Calculated properties

formula; space group; case; functional; remark; result; experiment
Co-Pt-Al compound CoPt2Al4; #166; under biaxial strain of -1.2% in the (0001) plane; DFT-PBEsol; -; lowest zone-center optical phonon frequency (negative if imaginary) 85.56 cm^-1; -
lanthanum rhodium phosphide LaRhP; #109; [110] axis strained uniaxially by -1.6%; DFT-HSE06; -; lowest zone-center optical phonon frequency (negative if imaginary) 86.58 cm^-1; -
aluminum indium nitride AlInN2; #115; uniaxially strained by +3% along [100], zero transverse strain; SOGGA11; -; lowest zone-center optical phonon frequency (negative if imaginary) 197.2 cm^-1; -
Au-Cu-In compound AuCu2In; #123; -; DFT-PBEsol; -; lowest zone-center optical phonon frequency (negative if imaginary) 73.97 cm^-1; -
gadolinium aluminum carbide Gd3AlC; #221; under biaxial strain of -2.4% in the (001) plane; DFT-HSE06; -; lowest zone-center optical phonon frequency (negative if imaginary) -92.96 cm^-1; -
K3InI4; I4/mmm; +2% uniaxial strain along [100]; DFT-PBEsol; -; "lowest zone-center optical phonon frequency (negative if imaginary) 11.18 cm^-1; direction-averaged optical dielectric constant 3.945; isotropically averaged refractive index n(λ → ∞) 1.986"; -
Nb-Re compound NbRe4; #139; -; SevenNet-0 (machine-learned potential); -; lowest zone-center optical phonon frequency (negative if imaginary) 67.63 cm^-1; -
LiI (lithium iodide); #164; [1-100] axis strained uniaxially by +1%; HSE06+D3; -; lowest zone-center optical phonon frequency (negative if imaginary) 44.35 cm^-1; -
Ca-La-Ag-Cu compound CaLaAgCu; #216; -; DFT-PBEsol; -; "lowest zone-center optical phonon frequency (negative if imaginary) 60.84 cm^-1; EPC constant λ 0.439; mean free path le of conduction electrons at 300 K 5.365 nm"; -
strontium indium selenide SrIn2Se4; #97; fixed CaIn2Se4 cell; DFT-r2SCAN; -; "lowest zone-center optical phonon frequency (negative if imaginary) 47.09 cm^-1; direction-averaged optical dielectric constant 6.354; isotropically averaged refractive index n(λ → ∞) 2.521; refractive index difference ne − no 0.365"; -
gallium indium nitride GaIn4N5; #119; -; PET-MAD-S 1.6 (machine-learned potential); -; lowest zone-center optical phonon frequency (negative if imaginary) 81.49 cm^-1; -
Rh-Ag-Li compound Rh4AgLi; #47; [010], [001] shear strain component = +1.2%; DFT-PBEsol; -; lowest zone-center optical phonon frequency (negative if imaginary) 76.90 cm^-1; -
Pt-Ni-Zn-Hg compound Pt8Ni2ZnHg; #139; -; DFT-PBEsol; -; lowest zone-center optical phonon frequency (negative if imaginary) 54.48 cm^-1; -
PbSnSSe; #10; -; GAM; -; lowest zone-center optical phonon frequency (negative if imaginary) -101.5 cm^-1; -
Ca5S4Se; #12; -; DFT-r2SCAN; -; lowest zone-center optical phonon frequency (negative if imaginary) 105.5 cm^-1; -
lithium silver gallium telluride LiAgGa2Te4; #82; [110] axis strained uniaxially by +3.6%; Hartree-Fock; -; lowest zone-center optical phonon frequency (negative if imaginary) 42.16 cm^-1; -
Ca-Pd-Ga-Pb compound CaPdGa2Pb; #107; -; DFT-HSE06; -; lowest zone-center optical phonon frequency (negative if imaginary) 62.48 cm^-1; -
Mo2CSi; #44; -; PET-MAD-S 1.6 (machine-learned potential); -; lowest zone-center optical phonon frequency (negative if imaginary) 155.1 cm^-1; -
Mg2Sn2P3As; #5; under biaxial strain of +0.75% in the (001) plane; PET-MAD-S 1.6 (machine-learned potential); -; lowest zone-center optical phonon frequency (negative if imaginary) 82.54 cm^-1; -
zincblende copper monoxide; -; uniaxially strained by +2.4% along [110], zero transverse strain; DFT-HSE06; doubtful: the cells may differ in a second way, such as a distortion that only some of them made, so their differences needn't come from the stated change; lowest zone-center optical phonon frequency (negative if imaginary) 140.9 cm^-1; -
BSi2As; #122; under biaxial strain of +1.5% in the (001) plane; DFT-HSE06; -; lowest zone-center optical phonon frequency (negative if imaginary) 158.0 cm^-1; -
indium aluminum antimonide In4AlSb5; #119; -; MACE-MPA-0+D3(BJ) (machine-learned potential); -; lowest zone-center optical phonon frequency (negative if imaginary) 36.48 cm^-1; -
CuAu-type InGaAs2; -; -; DFT-PBEsol; -; "lowest zone-center optical phonon frequency (negative if imaginary) 58.14 cm^-1; lattice thermal conductivity at 300 K, averaged over x, y and z 18.28 W/m-K; basal-plane (⊥ c) lattice thermal conductivity at T = 300 K 18.59 W/m-K; κL along the c axis at 300 K 17.68 W/m-K; Tr(κL)/3 at 300 K with zero isotopic mass variance 18.37 W/m-K"; In0.5Ga0.5As (alloy, F-43m): thermal conductivity 0.05 W/(cm K) (polycrystal, lattice part, minimum of the alloy series)
cesium rubidium manganese oxide CsRb2MnO4; #82; fixed CsRb2ReO4 cell; DFT-r2SCAN; -; lowest zone-center optical phonon frequency (negative if imaginary) -109.1 cm^-1; -
Sc2SiTe; #166; under biaxial strain of +1% in the (10-10) plane; DFT-r2SCAN; -; lowest zone-center optical phonon frequency (negative if imaginary) 127.8 cm^-1; -
gallium aluminum phosphide Ga2AlP3; #119; at 6 gigapascals; DFT-PBEsol; -; "lowest zone-center optical phonon frequency (negative if imaginary) 86.88 cm^-1; lattice thermal conductivity at 300 K, averaged over x, y and z 47.55 W/m-K; basal-plane (⊥ c) lattice thermal conductivity at T = 300 K 51.27 W/m-K; Tr(κL)/3 at 300 K with zero isotopic mass variance 48.85 W/m-K"; -
TiNbMoZn; P4mm; -; DFT (LDA); -; lowest zone-center optical phonon frequency (negative if imaginary) 152.5 cm^-1; -
RbTaO3 (rubidium tantalate); #148; -; DFT-HSE06; -; lowest zone-center optical phonon frequency (negative if imaginary) 81.04 cm^-1; -
CN; Pnnm; -; MACE-MPA-0+D3(BJ) (machine-learned potential); -; lowest zone-center optical phonon frequency (negative if imaginary) 285.3 cm^-1; -
A15 Ta3Au; -; under biaxial strain of -0.5% in the (001) plane; DFT-HSE06; -; lowest zone-center optical phonon frequency (negative if imaginary) 77.76 cm^-1; -
barium calcium oxide BaCaO2; #194; -; r²SCAN+D3(BJ)-ATM; -; "lowest zone-center optical phonon frequency (negative if imaginary) 69.68 cm^-1; direction-averaged optical dielectric constant 3.984; isotropically averaged refractive index n(λ → ∞) 1.996; refractive index difference ne − no 0.008"; -
Sc6SbAs3Se2; C2; -; DFT-PBEsol; -; lowest zone-center optical phonon frequency (negative if imaginary) 91.67 cm^-1; -